DFT results

- Mo3Ag (Cmmm): r²SCAN+rVV10 average DOS within approximately ±0.2 eV of the Fermi level 0.628 states/eV per atom, Fermi velocity averaged over the Fermi surface 6.039 10⁵ m/s
- Co₄Ni₅ (I4/mmm), (100) facet, t_film = 14.7 Å: DFT (LDA) average DOS within approximately ±0.2 eV of the Fermi level 1.205 states/eV per atom, spin polarisation of the electronic states near the Fermi level -69.47 %, largest on-site spin moment 1.865 μ_B
- CaPtAl, slab cut parallel to the (101̄0) plane, thickness ≈ 12 Å, indices referred to the ordered cell, Zr substituted for the outermost Ca: DFT-r2SCAN average DOS within approximately ±0.2 eV of the Fermi level 0.515 states/eV per atom
- Mg₃RhAg₂ (P3̄m1), (101̄0) facet, t_film = 3.9 Å: r²SCAN+D3(BJ)-ATM average DOS within approximately ±0.2 eV of the Fermi level 0.319 states/eV per atom